When ScHfFe4 (space group F-43m) (-3% biaxial strain in the (110) plane) is calculated with DFT (PBEsol), the D<sub>calc</sub> is 9.538 g/cc, the mean nearest-neighbor separation is 2.494 Å, the minimum distance from Sc to its nearest neighbors is 2.746 Å, the maximum first-shell bond length around scandium is 2.979 Å and the strain perpendicular to the (110) plane is 2.580 %.

When platinum monogermanide (PtGe) (space group #198) is calculated with DFT (PBEsol), the D<sub>calc</sub> is 13.84 g/cc, the mean nearest-neighbor separation is 2.563 Å, the lattice parameter a is 5.046 Å and the mean distance between the platinum site and the 13 closest atoms is 2.944 Å.

We ran DFT (PBEsol) on LiH (space group Fm-3m) (+2% biaxial strain in the (001) plane) and found that its D<sub>calc</sub> is 0.808 g/cc, its mean nearest-neighbor separation is 1.981 Å, its minimum distance from Li to its nearest neighbors is 1.981 Å, its maximum first-shell bond length around lithium is 2.030 Å and its strain perpendicular to the (001) plane is -0.472 %. As measured, unstrained LiH (Fm-3m) has a density of 783 kg/m³ (298 K, 7Li isotope).

We ran DFT (PBEsol) on SrSiCO (space group #156) and found that its D<sub>calc</sub> is 3.477 g/cc, its mean nearest-neighbor separation is 2.009 Å, its lattice parameter a is 3.604 Å, its length of lattice vector c is 6.100 Å and its mean distance between the strontium site and the 4 closest atoms is 2.455 Å.